Within HSE06, a defect pair of O at an interstitial site and H at an interstitial site in silicon (charge 0, spin 1/2, about Cs symmetry, nucleus: Si with 4 Si at 2.34 to 2.36 Å, 5.67 Å from the atom with the most spin) (remark: this charge is never the stable one; probably depends on the cell's size; the isotropic part lacks core polarization) is found to have a principal ²⁹Si hyperfine value (smallest in size) of -22.9 MHz, a principal ²⁹Si hyperfine value (middle in size) of -23.0 MHz and a principal ²⁹Si hyperfine value (largest in size) of -24.3 MHz.